1. GeO2(201) slab [Pa-3]: r2SCAN surface energy 1.12 J/m²
2. FeNiAs(001) slab [P4/nmm]: r2SCAN surface energy 0.79 J/m²
3. V2Os2H3(010) slab [Pbam]: r2SCAN surface energy 1.84 J/m²
4. S [Pa-3], (210) surface: r2SCAN+D4 surface energy 0.15 J/m²